Computed values

With PBE0-D3(BJ)//ωB97X-D3(BJ), we obtain for the gas-phase ion-pair formation e⁻ + SnEt3Cl → SnEt2Cl⁻ + C2H5⁺ + e⁻ (remark: not checked against measurements) a thermochemical onset at 0 K of 8.60 eV.

Calculations on the PtF2⁻ + F dissociation channel of electron attachment to an isolated PtF3 molecule with PBE0-D3(BJ)//ωB97X-D3(BJ) (remark: not checked against measurements) yield a thermochemical onset at 0 K of -0.81 eV.

With CCSD(T)//ωB97X-D3(BJ), we obtain for the gas-phase dissociative electron attachment e⁻ + NS → N + S⁻ (remark: not checked against measurements) a thermochemical onset at 0 K of 2.68 eV.

With ωB97M-V//ωB97X-D3(BJ), we obtain for the process NO(g) + e⁻ → N(g) + O⁺(g) + 2e⁻ (remark: not checked against measurements; unsure, as CCSD(T) disagrees) a thermochemical onset at 0 K of 20.35 eV.

With PBE0-D3(BJ)//ωB97X-D3(BJ), we obtain for the gas-phase ion-pair formation e⁻ + RuCl3(NH2) → RuCl3⁻ + NH2⁺ + e⁻ (remark: not checked against measurements) a thermochemical onset at 0 K of 9.90 eV.

With CCSD(T)//ωB97X-D3(BJ), we obtain for the CF3⁻ + CF2 channel of dissociative attachment to C2F5 in the gas phase (parent molecule: pentafluoroethyl radical) (remark: not checked against measurements) a thermochemical onset at 0 K of 0.61 eV.

Calculations on the gas-phase dissociative electron attachment e⁻ + ZrMe → Zr⁻ + CH3 with ωB97M-V//ωB97X-D3(BJ) (remark: not checked against measurements; a ground state's spin is unsure; an atom's spin-orbit lowering may be too small) yield a thermochemical onset at 0 K of 2.31 eV.

With B2GP-PLYP-D3(BJ)//ωB97X-D3(BJ), we obtain for the gas-phase dissociative ionization e⁻ + Zr(OMe)4(OH2) → Zr(OMe)3(OH2) + OCH3⁺ (rearranged) + 2 e⁻ (remark: not checked against measurements) a thermochemical onset at 0 K of 12.11 eV.

Calculations on the gas-phase DI process e⁻ + W(CO)4(PH3) → 2e⁻ + W(CO)4⁺ + PH3 with B2GP-PLYP-D3(BJ)//ωB97X-D3(BJ) (remark: not checked against measurements) yield a thermochemical onset at 0 K of 10.10 eV.

With r2SCAN-D4//ωB97X-D3(BJ), we obtain for the gas-phase dissociative ionization e⁻ + FeCpH(CO) → FeH(CO)⁺ + Cp + 2 e⁻ (remark: not checked against measurements) a thermochemical onset at 0 K of 11.63 eV.

Calculations on the gas-phase dissociative ionization e⁻ + c-Si6H12 → H11Si6⁺ (SMILES [SiH]1[SiH2][SiH2][SiH2][SiH2][SiH2]1) + H + 2 e⁻ (parent molecule: cyclohexasilane) with r2SCAN-D4//ωB97X-D3(BJ) (remark: not checked against measurements) yield a thermochemical onset at 0 K of 10.03 eV.

With B2GP-PLYP-D3(BJ)//ωB97X-D3(BJ), we obtain for the gas-phase ion-pair formation e⁻ + SnH2Me2 → SnHMe2⁺ + H⁻ + e⁻ (remark: not checked against measurements) a thermochemical onset at 0 K of 9.29 eV.

Calculations on CoS(g) + e⁻ → Co(g) + S⁻(g) with PBE0-D3(BJ)//ωB97X-D3(BJ) (remark: not checked against measurements) yield a thermochemical onset at 0 K of 1.52 eV.

Calculations on the gas-phase dissociative ionization e⁻ + NHSiMe3 → SiMe3⁺ + NH + 2 e⁻ (parent molecule: trimethylsilylaminyl radical) with B2GP-PLYP-D3(BJ)//ωB97X-D3(BJ) (remark: not checked against measurements) yield a thermochemical onset at 0 K of 10.03 eV.

With B2GP-PLYP-D3(BJ)//ωB97X-D3(BJ), we obtain for the gas-phase dissociative ionization e⁻ + FCN → CF⁺ + N + 2 e⁻ (parent molecule: cyanogen fluoride) (remark: this method's mean absolute error is over its lab check's limit) a thermochemical onset at 0 K of 16.45 eV.

With B2GP-PLYP-D3(BJ)//ωB97X-D3(BJ), we obtain for the gas-phase ion-pair formation e⁻ + GaH(NH2)2 → Ga(NH2)2⁺ + H⁻ + e⁻ (remark: not checked against measurements) a thermochemical onset at 0 K of 9.57 eV.

With ωB97M-V//ωB97X-D3(BJ), we obtain for the gas-phase dissociative electron attachment e⁻ + AuCl(CNMe) → AuCl⁻ + CNMe (CNMe: methyl isocyanide) (remark: not checked against measurements) a thermochemical onset at 0 K of 0.66 eV.

With r2SCAN-D4//ωB97X-D3(BJ), we obtain for the gas-phase dissociative ionization e⁻ + TiCpH → TiCp + H⁺ + 2 e⁻ (remark: not checked against measurements; a ground state's spin is unsure) a thermochemical onset at 0 K of 16.68 eV.

Calculations on the gas-phase dissociative electron attachment e⁻ + PHBr → PBr⁻ + H with r2SCAN-D4//ωB97X-D3(BJ) (remark: not checked against measurements) yield a thermochemical onset at 0 K of 1.81 eV.

Calculations on the gas-phase dissociative ionization e⁻ + HfCpH2 → HfCpH⁺ + H + 2 e⁻ with PBE0-D3(BJ)//ωB97X-D3(BJ) (remark: not checked against measurements) yield a thermochemical onset at 0 K of 9.15 eV.

With B2GP-PLYP-D3(BJ)//ωB97X-D3(BJ), we obtain for the gas-phase dissociative ionization e⁻ + TiEtCl2 → TiEtCl⁺ + Cl + 2 e⁻ (remark: not checked against measurements) a thermochemical onset at 0 K of 11.66 eV.

With CCSD(T)//ωB97X-D3(BJ), we obtain for the NH⁻ + C dissociation channel of electron attachment to an isolated HNC molecule (parent molecule: hydrogen isocyanide) (remark: not checked against measurements) a thermochemical onset at 0 K of 8.67 eV.

With B2GP-PLYP-D3(BJ)//ωB97X-D3(BJ), we obtain for gas-phase dissociative electron capture by [SiCl2(thf)] producing [SiCl2]⁻ and neutral tetrahydrofuran (thf: tetrahydrofuran) (remark: not checked against measurements) a thermochemical onset at 0 K of -0.32 eV.

Calculations on the polar dissociation of an isolated W(CO)5(N2) molecule to W(CO)5⁻ and N2⁺ by electron impact with ωB97M-V//ωB97X-D3(BJ) (remark: not checked against measurements) yield a thermochemical onset at 0 K of 14.84 eV.

Calculations on the gas-phase dissociative ionization e⁻ + Al(NH3) → Al + NH3⁺ + 2 e⁻ with ωB97M-V//ωB97X-D3(BJ) (remark: not checked against measurements; a structure keeps a stray imaginary mode) yield a thermochemical onset at 0 K of 10.57 eV.

With ωB97M-V//ωB97X-D3(BJ), we obtain for the reaction WBr5(g) + e⁻ → WBr4⁺(g) + Br(g) + 2e⁻ (remark: not checked against measurements) a thermochemical onset at 0 K of 9.81 eV.

Calculations on the gas-phase dissociative electron attachment e⁻ + Ta(NMe2) → Ta + NMe2⁻ with ωB97M-V//ωB97X-D3(BJ) (remark: not checked against measurements; an atom's spin-orbit lowering may be too small) yield a thermochemical onset at 0 K of 2.94 eV.

With B2GP-PLYP-D3(BJ)//ωB97X-D3(BJ), we obtain for the gas-phase ion-pair formation e⁻ + TaCl3(OiPr) → TaCl2(OiPr)⁺ + Cl⁻ + e⁻ (remark: not checked against measurements) a thermochemical onset at 0 K of 7.43 eV.

With CCSD(T)//ωB97X-D3(BJ), we obtain for the gas-phase dissociative ionization e⁻ + Ga(dmae) → Ga⁺ + dmae + 2 e⁻ (dmae: 2-dimethylaminoethoxo) (remark: not checked against measurements) a thermochemical onset at 0 K of 10.53 eV.

Calculations on the gas-phase dissociative electron attachment e⁻ + TeEtCl → TeCl⁻ + C2H5 with B2GP-PLYP-D3(BJ)//ωB97X-D3(BJ) (remark: not checked against measurements) yield a thermochemical onset at 0 K of -0.12 eV.

With PBE0-D3(BJ)//ωB97X-D3(BJ), we obtain for the gas-phase ion-pair formation e⁻ + nPrSH → C2H5⁺ + CH2SH⁻ + e⁻ (parent molecule: 1-propanethiol) (remark: not checked against measurements) a thermochemical onset at 0 K of 11.07 eV.

Calculations on electron-impact ion-pair formation from gas-phase ZrCl2 giving ZrCl⁺ and Cl⁻ with CCSD(T)//ωB97X-D3(BJ) (remark: not checked against measurements) yield a thermochemical onset at 0 K of 8.40 eV.